CaTi2O4-type magnesium aluminate, Na$_\text{Al}$, 1 of 12 replaced / r²SCAN / substitution energy 8.6 eV
A15 V3Au [Pm-3n], Ge substituting for Au, 1 in 8 / SevenNet-0 (machine-learned potential) / substitution energy -1.4 eV
YSc$_{4}$Ir$_{5}$ [P4/mmm, no. 123], Ta$_\text{Sc}$ (8-fold site), 1 of 16 replaced / r2SCAN+SOC (remark: doubtful: it includes the strain energy of another functional's geometry) / substitution energy 1.0 eV
Cd2Zn3SSe4 [R3m], Ga substituting for Cd (next to 3 S and 1 Se), 1 in 8 / LDA (remark: doubtful: it includes the strain energy of another functional's geometry) / substitution energy 0.7 eV
Ti$_{3}$InS$_{6}$ [P-3m1, no. 164], Cl$_\text{S}$ (site 1 of 3), 1 of 24 replaced / r2SCAN+rVV10 / substitution energy -0.3 eV
La2FeZnC [P4/mmm], Ni substituting for Zn, 1 in 6 / SevenNet-0 (machine-learned potential) / substitution energy 0.1 eV
Ti$_{3}$NbZn$_{8}$ [P3m1, no. 156], Ag$_\text{Zn}$ (site 1 of 4), 1 of 24 replaced / GGA-PBEsol / substitution energy 0.6 eV
Ba$_{2}$Pt$_{3}$PdGa$_{4}$ [C222, no. 21], Ge$_\text{Ga}$ (site 3 of 3), 1 of 12 replaced / GGA-PBEsol / substitution energy 0.0 eV
InTe [Fm-3m], I substituting for Te, 1 in 16 / GGA-PBEsol (remark: doubtful) / substitution energy 0.0 eV
MoSi$_{7}$C$_{8}$ [I-4m2, no. 119], B$_\text{Si}$ (site 1 of 2), 1 of 14 replaced / HSE06 (remark: doubtful: it includes the strain energy of another functional's geometry) / substitution energy 1.4 eV
Ba$_{2}$YInSe$_{5}$ [P2$_{1}$, no. 4], Te$_\text{Se}$ (next to 1 Y), 1 of 20 replaced / r²SCAN / substitution energy 0.9 eV
MgY$_{3}$Zn$_{4}$ [R-3m, no. 166], In$_\text{Mg}$, 1 of 4 replaced / r2SCAN+rVV10 (remark: doubtful: it includes the strain energy of another functional's geometry) / substitution energy -0.2 eV
ScZrRuIn [P4mm], Nb substituting for Sc, 1 in 8 / HSE06 (remark: doubtful: it includes the strain energy of another functional's geometry) / substitution energy 1.9 eV
2H-niobium diselenide, Cr$_\text{Nb}$, 1 of 8 replaced / HSE06 (remark: doubtful: it includes the strain energy of another functional's geometry) / substitution energy 0.6 eV
Si$_{5}$CGe$_{4}$ [P1, no. 1], As$_\text{Ge}$ (site 4 of 4), 1 of 12 replaced / PET-OMAD-S (machine-learned potential) / substitution energy 0.5 eV
orthorhombic lanthanum yttrium oxide [Pnma, no. 62], H$_\text{O}$ (4-fold site), 1 of 24 replaced / r2SCAN+D3(BJ)-ATM / substitution energy 6.3 eV